Simulation summary

With LDA, we obtain for rock-salt InSe an atomic volume of 23.8 Å3/atom. Calculations on Pb2CdHgS3Se (R3m) (1 + 1 superlattice) with HSE06 yield an atomic volume of 24.1 Å3/atom. With PET-OMat-S (machine-learned potential), we obtain for VCoSi2 (P4/nmm) a bulk modulus of 168 GPa. Calculations on MnVFeSi (F-43m) (1 + 1 superlattice) with HSE03 (remark: not the ground state; doubtful) yield an electronic density of states near the Fermi level (within about 0.4 eV) of 0.526 states/eV per atom, a spin polarization near the Fermi level of -38.68 % and a largest on-site spin moment of 3.573 μB. Calculations on monoclinic Sr2In2Sn3 (No. 12) with SevenNet-l3i5 (machine-learned potential) yield a bulk modulus of 31 GPa. With r2SCAN, we obtain for monoclinic AgCuAuI2Br2 (No. 5) (m/n superlattice, m = 1, n = 1) an average distance between I and its 3 nearest neighbours of 2.685 Å and an average distance between Br and its 3 nearest neighbours of 2.620 Å. Calculations on monoclinic ordered YNiCuZn0.5Cd0.5 (No. 7) (m/n superlattice, m = 2, n = 2) with r2SCAN yield an average distance between Zn and its 6 nearest neighbours of 2.477 Å and an average distance between Cd and its 6 nearest neighbours of 2.610 Å. Calculations on monoclinic IrPtSi2 (No. 14) (m/n superlattice, m = 2, n = 2) with HSE06 yield a formation energy from the elements of -0.90 eV per atom. With PBEsol, we obtain for tetragonal Pd4NiCu3 (No. 123) a net magnetization of 0.18 Bohr magnetons per atom. Calculations on MgZnSi (P42/mmc) (1 + 1 superlattice) with r2SCAN yield an atomic volume of 18.9 Å3/atom. With rMS-RPBEl, we obtain for orthorhombic Ta5VPdAu (No. 25) (m/n superlattice, m = 1, n = 1) a net magnetization of 0.19 Bohr magnetons per atom. Calculations on monoclinic ordered CoSi0.5Ge0.5 (No. 12) (m/n superlattice, m = 2, n = 2) with r2SCAN yield an electronic density of states near the Fermi level (within about 0.4 eV) of 0.590 states/eV per atom.